- ZrSiO4 (space group I41/amd, #141), fluorine replacing oxygen adjacent to yttrium replacing zirconium, charge +1, spin 1/2, about C1 symmetry, nucleus: Y with 7 O at 2.15 to 2.62 Å and 1 F at 2.34 Å, part of the defect, 2.62 Å from the atom with the most spin: r2SCAN on HSE06 geometries atomic spin population (Voronoi partitioning) 0.001 electrons
- 3C-GaP, oxygen replacing phosphorus adjacent to silicon replacing gallium, charge -1, spin 1/2, about C1 symmetry, nucleus: Ga with 3 P at 2.42 to 2.57 Å and 1 Ga at 2.81 Å, with the most spin: PBEsol on HSE06 geometries (remark: this charge is never the stable one) atomic spin population (Voronoi partitioning) 0.144 electrons